{"compound": "Mo6PtAl", "space_group": "Pm-3", "system": "Ag substituting for Pt, 1 in 4", "method": "DFT (PBEsol)", "density of states within about 0.4 eV of the Fermi level [states/eV per atom]": 0.652}
{"compound": "LaAl2Ge2", "space_group": "P-3m1", "method": "DFT (PBEsol)", "energy of formation [eV/atom]": -0.46}
{"compound": "Ti2CO(10-10)", "space_group": "R-3m", "system": "film 3.5 angstroms in thickness", "method": "DFT (PBE)", "density of states within about 0.2 eV of the Fermi level [states/eV per atom]": 0.631}
{"compound": "ZnSiSb2", "space_group": "R3m", "method": "DFT-LDA", "density of states within about 0.4 eV of the Fermi level [states/eV per atom]": 0.240}
{"compound": "Cs3Y3N2", "space_group": "P-62m", "system": "C_N defect, substituted fraction x = 1/6", "method": "DFT (PBE)", "lattice constant a [Å]": 7.061, "lattice constant c [Å]": 7.429, "mean distance from the doped site to its 3 nearest neighbours [Å]": 2.316, "change in volume per atom [%]": 0.806}
{"compound": "ZnBi2Se4", "space_group": "R-3m", "system": "sheet, 1 monolayer", "method": "PBEsol+D3", "cleavage energy [J/m2]": 0.54}
{"compound": "ZrO2", "space_group": "Pca21", "system": "(100) surface, 8.0 Å film", "method": "DFT (PBEsol)", "ionization energy [eV]": 7.27}
{"compound": "LaPt2Si2", "space_group": "P4/nmm", "system": "Pd_Pt defect (4-fold site), 25% Pd substitution", "method": "r2SCAN+rVV10", "density of states within about 0.4 eV of the Fermi level [states/eV per atom]": 0.444}
{"compound": "ordered Si0.5Ge2.5N4", "space_group": "Pm", "system": "V_Ge^0 defect (site 4 of 5), 42-atom supercell", "method": "DFT (PBE)", "computed widest gap near the Fermi level [eV]": 1.654, "computed gap between filled and empty levels [eV]": 0.000}
{"compound": "hexagonal diamond Si", "space_group": "P63/mmc", "system": "(11-20) surface, 15.3 Å film, hydrogen-capped", "method": "DFT (PBEsol)", "distance between the film's outermost nuclei other than H [Å]": 13.35, "shortest distance between two atoms other than H [Å]": 2.342}
{"compound": "orthorhombic indium monosulfide", "method": "MACE-MPA-0+D3(BJ) (machine-learned potential)", "energy of formation [eV/atom]": -0.62, "lab value": "formation enthalpy = -32 kcal/mol (298 K)"}
{"compound": "ordered CdBr1.5Cl0.5", "system": "sheet", "method": "DFT-LDA", "computed band gap [eV]": 3.31}